Calculated properties

## K2Cm2Ti3O10 (space group I4/mmm)
r²SCAN results
electron DOS mass m_de: 1.2 m₀
N_c at room temperature: 3.2e+19 per cm³
E(next same-spin CB) − E(lowest CB): 0.11 eV
m_h*: 5.0 m₀
m_dh*: 6.5 m₀
300 K effective density of valence-band states N_V: 4.1e+20 per cm³